Computed values

Q: What does r2SCAN+rVV10 give for FeAu3As [I4/mmm]?
A: The energy of formation is 0.12 eV per atom.

Q: What does r2SCAN+rVV10 give for La2WO5(O2) [I4/mcm]?
A: The energy of formation is -2.67 eV per atom.

Task: estimate the DFT (PBEsol) result for MgZrV2Ge2 [I4mm].
Answer: energy of formation -0.39 eV per atom

Task: estimate the r2SCAN+rVV10 result for ScVAsSe2 [R3m].
Answer: energy of formation -1.11 eV per atom

Task: estimate the DFT (r2SCAN) result for InTaF3 [Cmcm].
Answer: energy of formation -2.26 eV per atom

Task: estimate the r2SCAN+rVV10 result for Rb2Li8Ca7B54F8 [P4mm].
Answer: energy of formation -0.93 eV per atom

Task: estimate the DFT (r2SCAN) result for Ag2Zn2SiO5 [P1].
Answer: energy of formation -1.59 eV per atom

Task: estimate the r2SCAN+rVV10 result for CuNiCoSnS4 [P2_1/c].
Answer: energy of formation -0.41 eV per atom

Task: estimate the DFT (r2SCAN) result for Ti3N2 [R-3c].
Answer: energy of formation -1.62 eV per atom

Task: estimate the DFT (r2SCAN) result for SbAs [R-3m].
Answer: energy of formation 0.02 eV per atom

Task: estimate the DFT (r2SCAN) result for Hf2Mn3Al [P6_3/mmc] (ISPIN = 1).
Answer: energy of formation -0.13 eV per atom

Q: What does DFT (r2SCAN) give for W3N5 [Cm]?
A: The energy of formation is -0.42 eV per atom.

Q: What does DFT (r2SCAN) give for VCo2Ir [P4/mmm]?
A: The energy of formation is -0.22 eV per atom.

Task: estimate the DFT (PBEsol) result for Sc5Pd2Sb [I4/mcm].
Answer: energy of formation -0.76 eV per atom

Q: What does DFT (r2SCAN) give for W3Re2B4C3 [P3m1]?
A: The energy of formation is -0.31 eV per atom.

Task: estimate the r2SCAN+rVV10 result for Ba2Sr2Ag2PbBi2Te6 [R-3m].
Answer: energy of formation -1.14 eV per atom

Task: estimate the DFT (r2SCAN) result for Y5B2 [P21/c].
Answer: energy of formation -0.25 eV per atom

Task: estimate the r2SCAN+rVV10 result for Mn2Ga2Al2Te7Se [Pm].
Answer: energy of formation -0.51 eV per atom

Task: estimate the DFT (r2SCAN) result for KNiSb [Cmcm].
Answer: energy of formation -0.23 eV per atom

Task: estimate the r2SCAN+rVV10 result for Hf2O3(TeO3) [P2_1/c].
Answer: energy of formation -2.88 eV per atom

Task: estimate the DFT (r2SCAN) result for K3FeMo2O9 [Cmcm].
Answer: energy of formation -2.09 eV per atom

Q: What does DFT (PBEsol) give for Zr4VFe6Al [P-3m1]?
A: The energy of formation is -0.33 eV per atom.

Q: What does r2SCAN+rVV10 give for Na2HgGe [P6_3/mmc]?
A: The energy of formation is -0.21 eV per atom.

Task: estimate the DFT (r2SCAN) result for Nb5CuB3 [P3m1].
Answer: energy of formation -0.32 eV per atom

Task: estimate the DFT (r2SCAN) result for Mn2ZrO6 [P4_2/mnm].
Answer: energy of formation -2.49 eV per atom

Q: What does DFT (r2SCAN) give for MgNb2Si [P-1]?
A: The energy of formation is -0.42 eV per atom.

Task: estimate the DFT (r2SCAN) result for V5Mn2Zn3 [Pmm2].
Answer: energy of formation -0.12 eV per atom

Q: What does r2SCAN+rVV10 give for BeSnBi2 [P3m1]?
A: The energy of formation is 0.10 eV per atom.

Task: estimate the DFT (r2SCAN) result for MnAl2 [P4/mmm] (ISPIN = 1).
Answer: energy of formation -0.04 eV per atom

Task: estimate the DFT (r2SCAN) result for RbBaLuIrO6 [F-43m].
Answer: energy of formation -2.28 eV per atom

Task: estimate the DFT (r2SCAN) result for Mn3Ir4Ge [R-3m].
Answer: energy of formation -0.31 eV per atom

Q: What does DFT (r2SCAN) give for W3MnCo4B4 [Pm]?
A: The energy of formation is -0.32 eV per atom.